Calculated properties

Crystal  Symmetry  Method  Result
Tl7InO12  R-3  r2SCAN meta-GGA  crystal density 9.80 g/cm³; energy above the convex hull of competing phases 25 meV per atom; crystal binding energy relative to isolated atoms 3.42 eV atom⁻¹
TiNbSn2  Pmm2  r2SCAN meta-GGA  crystal density 7.79 g/cm³; energy above the convex hull of competing phases 23 meV per atom; crystal binding energy relative to isolated atoms 4.66 eV atom⁻¹; N(EF) 0.34 per eV per atom
Sr2YFe3O8  P4/mmm  r2SCAN+U  crystal density 5.31 g/cm³; energy above the convex hull of competing phases -6 meV per atom
AlMo3O6  Pna21  r2SCAN meta-GGA  crystal density 6.41 g/cm³; energy above the convex hull of competing phases 119 meV per atom; crystal binding energy relative to isolated atoms 5.89 eV atom⁻¹; N(EF) 0.10 per eV per atom
GeSi2O2  P21  r2SCAN meta-GGA  crystal density 3.22 g/cm³; energy above the convex hull of competing phases 78 meV per atom; crystal binding energy relative to isolated atoms 5.51 eV atom⁻¹
K2SrSi4  Ima2  r2SCAN meta-GGA  crystal density 2.27 g/cm³; energy above the convex hull of competing phases 84 meV per atom; crystal binding energy relative to isolated atoms 3.35 eV atom⁻¹
Pb2Cu2O7  Fd-3m  r2SCAN+U  crystal density 8.76 g/cm³; energy above the convex hull of competing phases 188 meV per atom; N(EF) 0.03 per eV per atom
MgPt7  Fm-3m  r2SCAN meta-GGA  crystal density 18.96 g/cm³; energy above the convex hull of competing phases -18 meV per atom; crystal binding energy relative to isolated atoms 5.53 eV atom⁻¹; N(EF) 1.14 per eV per atom
CaMnFe4O8  F-43m  r2SCAN+U  crystal density 4.53 g/cm³; energy above the convex hull of competing phases 54 meV per atom
Ti3Mn3N  Fd-3m  r2SCAN meta-GGA  crystal density 5.93 g/cm³; crystal binding energy relative to isolated atoms 4.74 eV atom⁻¹; N(EF) 0.792 per eV per atom
Fe7Ir2  P-3m1  r2SCAN meta-GGA  crystal density 11.34 g/cm³; energy above the convex hull of competing phases 7 meV per atom; crystal binding energy relative to isolated atoms 5.35 eV atom⁻¹; N(EF) 0.33 per eV per atom
BiRuF7  P-1  r2SCAN+rVV10  crystal density 5.78 g/cm³; energy above the convex hull of competing phases -2 meV per atom; crystal binding energy relative to isolated atoms 3.99 eV atom⁻¹